Calculated properties

Within HSE, Li on Ga's site next to interstitial Li in β-Ga2O3 in C2/m (charge 0, spin 1/2, on the Ga site with 4 O at a mean 1.84 Å, about C1 symmetry, nucleus: Ga with 4 O at 1.82 to 1.87 Å, 3.26 Å from the atom with the most spin) (remark: a lower, rearranged state exists; the isotropic part lacks core polarization) is found to have a gallium-69 contact hyperfine constant of -16.6 MHz and an anisotropic part (A∥ − a_iso)/2 of the ⁶⁹Ga hyperfine interaction of 0.48 MHz.
N on As's site next to O on As's site in zinc-blende GaAs in F-43m (charge 0, spin 1/2, about Cs symmetry, nucleus: Ga with 1 N at 2.03 Å and 3 As at 2.48 to 2.50 Å, 3.38 Å from the atom with the most spin) was studied in HSE (remark: this charge is never the stable one; the isotropic part lacks core polarization), where its gallium-69 contact hyperfine constant equals 80.8 MHz and its anisotropic part (A∥ − a_iso)/2 of the ⁶⁹Ga hyperfine interaction equals 4.48 MHz.
Within DD-PBE0 on HSE06 geometries, the iron-beryllium pair (Fe_Ga–Beᵢ) in GaN (charge +2, spin 5/2, about Cs symmetry, nucleus: Ga with 4 N at 1.93 to 1.95 Å, 3.21 Å from the atom with the most spin, mean of 2 alike) (remark: the isotropic part lacks core polarization) is found to have a gallium-69 contact hyperfine constant of 7.41 MHz and an anisotropic part (A∥ − a_iso)/2 of the ⁶⁹Ga hyperfine interaction of 1.19 MHz.